compound, method, remark, result
non-crystalline La0.66Hf0.34O1.67, r²SCAN with HSE06's shift, a learned potential made the glass, calculated band gap energy by the Tauc method 5.24 eV; n at 633 nm 2.067
non-crystalline Ge46Si22Te32, r²SCAN with HSE06's shift, "a learned potential made the glass; this method failed a lab check: Tauc gap, between like materials", calculated band gap energy by the Tauc method 0.550 eV